First-principles data

formula  space group  system  method  ΔE$_{sub}$ [eV]
Pd$_{2}$YMg  P4/mmm  point defect $\mathrm{Pb_{Mg}}$, 1 in 8  PET-OMAD-S (machine-learned potential)  0.92